{"compound": "TiRh2P12", "space_group": "C2/c", "method": "r²SCAN", "mean Bader charge on titanium atoms [e]": 1.49, "mean Bader charge on rhodium atoms [e]": 0.04, "mean Bader charge on phosphorus atoms [e]": -0.13}
{"compound": "Rh6GaAl5", "space_group": "Cmmm", "method": "r²SCAN", "mean Bader charge on rhodium atoms [e]": -1.84, "mean Bader charge on gallium atoms [e]": 0.61, "mean Bader charge on aluminum atoms [e]": 2.09}
{"compound": "SrZn2MnF8", "space_group": "I-4", "method": "r²SCAN+U", "mean Bader charge on strontium atoms [e]": 1.72, "mean Bader charge on zinc atoms [e]": 1.49, "mean Bader charge on manganese atoms [e]": 1.70, "mean Bader charge on fluorine atoms [e]": -0.80}
{"compound": "monoclinic Ga2MnS2Se2", "space_group": "C2", "method": "r²SCAN", "mean Bader charge on manganese atoms [e]": 1.19, "mean Bader charge on gallium atoms [e]": 1.20, "mean Bader charge on selenium atoms [e]": -0.82, "mean Bader charge on sulfur atoms [e]": -0.98}
{"compound": "tetragonal InIrO6Ti", "space_group": "P42nm", "method": "r²SCAN", "mean Bader charge on indium atoms [e]": 2.02, "mean Bader charge on titanium atoms [e]": 2.37, "mean Bader charge on iridium atoms [e]": 2.13, "mean Bader charge on oxygen atoms [e]": -1.09}
{"compound": "tetragonal Cu2PuSi2", "space_group": "I4/mmm", "method": "r²SCAN", "mean Bader charge on plutonium atoms [e]": 1.40, "mean Bader charge on copper atoms [e]": -0.30, "mean Bader charge on silicon atoms [e]": -0.40}
{"compound": "monoclinic N2OSc6", "space_group": "C2/m", "method": "r²SCAN", "mean Bader charge on oxygen atoms [e]": -1.60, "mean Bader charge on nitrogen atoms [e]": -2.11}
{"compound": "triclinic MgO20P4V4", "space_group": "P-1", "method": "r²SCAN+U", "mean Bader charge on magnesium atoms [e]": 1.77, "mean Bader charge on vanadium atoms [e]": 2.37, "mean Bader charge on phosphorus atoms [e]": 3.90, "mean Bader charge on oxygen atoms [e]": -1.34}
{"compound": "tetragonal Co4GaSi3Sr2", "space_group": "P4mm", "method": "r²SCAN", "mean Bader charge on strontium atoms [e]": 1.36, "mean Bader charge on cobalt atoms [e]": -0.55, "mean Bader charge on gallium atoms [e]": -0.26, "mean Bader charge on silicon atoms [e]": -0.10}
{"compound": "CaHf5N6", "space_group": "C2/m", "method": "r²SCAN", "mean Bader charge on calcium atoms [e]": 1.33, "mean Bader charge on hafnium atoms [e]": 2.11, "mean Bader charge on nitrogen atoms [e]": -1.98}
{"compound": "monoclinic Br6LiW", "space_group": "C2/m", "method": "r²SCAN+U+rVV10", "mean Bader charge on lithium atoms [e]": 0.91, "mean Bader charge on tungsten atoms [e]": 2.01, "mean Bader charge on bromine atoms [e]": -0.49}
{"compound": "monoclinic CoGe2ScZr", "space_group": "C2/m", "method": "r²SCAN", "mean Bader charge on scandium atoms [e]": 1.54, "mean Bader charge on zirconium atoms [e]": 1.31, "mean Bader charge on cobalt atoms [e]": -0.52, "mean Bader charge on germanium atoms [e]": -1.17}
{"compound": "triclinic Hf2Na6O7", "space_group": "P-1", "method": "r²SCAN", "mean Bader charge on sodium atoms [e]": 0.85, "mean Bader charge on hafnium atoms [e]": 2.63, "mean Bader charge on oxygen atoms [e]": -1.48}
{"compound": "monoclinic Co2O6Sr3", "space_group": "C2", "method": "r²SCAN+U", "mean Bader charge on strontium atoms [e]": 1.59, "mean Bader charge on cobalt atoms [e]": 1.47, "mean Bader charge on oxygen atoms [e]": -1.28}
{"compound": "monoclinic Co3Er2Ge5", "space_group": "C2/c", "method": "r²SCAN", "mean Bader charge on erbium atoms [e]": 1.62, "mean Bader charge on cobalt atoms [e]": -0.40, "mean Bader charge on germanium atoms [e]": -0.41}
{"compound": "tetragonal BiCr2CuO8", "space_group": "I-4m2", "method": "r²SCAN+U", "mean Bader charge on bismuth atoms [e]": 2.21, "mean Bader charge on copper atoms [e]": 0.93, "mean Bader charge on chromium atoms [e]": 2.19, "mean Bader charge on oxygen atoms [e]": -0.94}